Compound  Case  Functional  Al-S distance (center to ligand) [Å]  S-Al-S angle [degrees]
gaseous Al(SH)3  name: tris(sulfanyl)aluminium  ωB97X-D3(BJ)  2.166  120